Computed values

## unpassivated Al(111) surface, reaction TiCl3* → TiCl2* + Cl* (further dissociation; following TiCl4 → TiCl3* + Cl*; the grafted Ti is bonded to three Al of the surface), 1.10 nm² surface cell
RPBE//r²SCAN+rVV10 results
remark: not checked against measurements
ΔE_rxn: 0.40 eV

## aqueous conversion of [Ru(HO2)3(H2O)3]⁺ (distorted octahedral, singlet, ligand bound by 3 O, protonated at O ×3) to [Ru(HO2)3(H2O)3]⁺ (octahedral, triplet, ligand bound by 3 O, protonated at O ×3), ligand, in any protonation state: peroxide
PBE0-D3(BJ)/SMD//B3LYP-D4 with no outer waters results
remark: not checked against measurements; a structure keeps a stray imaginary mode
standard free energy change ΔG° at 25 °C: 12.9 kJ/mol

## amorphous Ga-Zn-O with Ga:Zn = 1:2, O atom (bonded to 1 Ga and 3 Zn; 2.70 Å from the defect) at an O vacancy holding one H (charge +1; as H on metal; the missing O was bonded to 2 Ga and 1 Zn; nearest metals Ga at 2.1 Å, Zn at 2.3 Å, Ga at 2.4 Å, Ga at 3.0 Å and Zn at 3.2 Å)
r²SCAN results
remark: not checked against measurements; a learned potential made the glass; includes a lasting rearrangement of the glass; without the cell's charged background, about 0.2 eV higher per unit of positive charge; with the core hole its sign may differ
initial-state O 1s core-level binding energy shift relative to the O average in the defect-free film: -0.07 eV
ΔEB(O 1s, initial state) with respect to the same site in the defect-free cell: 0.25 eV

## CH3OH adsorbed on the Mo(321) surface precovered with 1.2 × 10^14 C6H6/cm², surface cell area 1.67 nm²
optB88-vdW//rev-vdW-DF2 results
remark: the same calculation in rev-vdW-DF2 missed its lab check on clean surfaces; the clean surface's cell may differ in width
ΔΔE_ads vs. clean surface (positive = weaker binding): 0.02 eV